Calculated properties

Crystal; Symmetry; System; Theory; Remark; Energy relative to the P3m1 ordering with 25% unlike pairs [meV/atom]
trigonal HfSSe; P-3m1, No. 164; P-3m1 order with 25% unlike pairs; LDA; doubtful: it includes the strain energy of another functional's geometry; -2.775
trigonal ordered Ga0.5Al0.5N; P3m1, No. 156; P3m1 order with 12% unlike pairs; optB86b-vdW; doubtful: it includes the strain energy of another functional's geometry; -0.791
trigonal ordered HfSe1.5Te0.5; P-3m1, No. 164; P-3m1 order with 12% unlike pairs; PET-MAD-S 1.6 (machine-learned potential); doubtful: it includes the strain energy of another functional's geometry; 0.013
trigonal ordered In0.5Ga0.5N; P3m1, No. 156; P3m1 order with 50% unlike pairs; BLYP; doubtful: it includes the strain energy of another functional's geometry; 0.670
TaSiC2; P63mc; P3m1 order with 50% unlike pairs; PET-OMat-S (machine-learned potential); -; 76.71
hexagonal ordered Hg0.5Zn0.5Se; P63mc, No. 186; P3m1 order with 50% unlike pairs; Stillinger-Weber (force field); -; -0.003
hexagonal ordered Ge0.5Si0.5C; P63mc, No. 186; -; AM05; doubtful: it includes the strain energy of another functional's geometry; -5.821
trigonal ordered ZnSe0.5S0.5; P3m1, No. 156; P3m1 order with 12% unlike pairs; PBE+D4; doubtful: it includes the strain energy of another functional's geometry; -0.421